[GGA-PBEsol] Cu1 Sr1 [R-3m], -3% [0001] uniaxial strain, lateral dimensions fixed (remark: without LO-TO splitting): highest zone-center phonon frequency = 189 cm⁻¹
[GGA-PBEsol] Br4 Na1 Tl3 [Cmmm], +3% [010] uniaxial strain, lateral dimensions fixed (remark: without LO-TO splitting): highest zone-center phonon frequency = 115 cm⁻¹
[SevenNet-0 (machine-learned potential)] Pb3 Se4 [Pbam] (remark: without LO-TO splitting): highest zone-center phonon frequency = 143 cm⁻¹
[GGA-PBEsol] MgAgAs-type TiPtGe, at 12 GPa (remark: without LO-TO splitting): highest zone-center phonon frequency = 280 cm⁻¹
[r2SCAN meta-GGA] Cu2GaBTe4 [I-4], +0.5% uniaxial strain along [100] (remark: without LO-TO splitting): highest zone-center phonon frequency = 481 cm⁻¹
[HSE06 hybrid DFT] Cd3 O4 Zn1 [P-43m], -1% (110) biaxial strain (remark: without LO-TO splitting): highest zone-center phonon frequency = 517 cm⁻¹
[SevenNet-l3i5 (machine-learned potential)] InGaAl4N3P3 [Cm], -1.5% uniaxial strain along [100] (remark: without LO-TO splitting): highest zone-center phonon frequency = 613 cm⁻¹
[GAM] YCoH6 [R-3m] (remark: without LO-TO splitting): highest zone-center phonon frequency = 1871 cm⁻¹
[PET-OMat-S (machine-learned potential)] Co3 Cu2 Fe1 [P2/m] (remark: without LO-TO splitting): highest zone-center phonon frequency = 269 cm⁻¹
[DFT-LDA] Au1 Cu1 F6 [R-3], applied [0001]–[11-20] shear of +1.5% (remark: doubtful: it relaxed to a cell whose proportions differ from the given one's by over 8%; without LO-TO splitting): highest zone-center phonon frequency = 545 cm⁻¹
[GGA-PBEsol] Al1 Ga1 N1 P1 [P3m1], at 1.5 GPa (remark: without LO-TO splitting): highest zone-center phonon frequency = 671 cm⁻¹
[PET-OMat-S (machine-learned potential)] Al4 La1 Ti5 [P4/mmm] (remark: without LO-TO splitting): highest zone-center phonon frequency = 305 cm⁻¹
[PET-MAD-S 1.6 (machine-learned potential)] Ge3 S2 Se1 [Immm] (remark: without LO-TO splitting): highest zone-center phonon frequency = 191 cm⁻¹
[r2SCAN meta-GGA] Bi1 Ca1 Cl1 S2 [C2/m] (remark: without LO-TO splitting): highest zone-center phonon frequency = 307 cm⁻¹
[r2SCAN meta-GGA] TaTe4 [P4/mcc] (remark: without LO-TO splitting): highest zone-center phonon frequency = 177 cm⁻¹
[MACE-MPA-0 (machine-learned potential)] Au4 In1 La1 [F-43m] (remark: without LO-TO splitting): highest zone-center phonon frequency = 171 cm⁻¹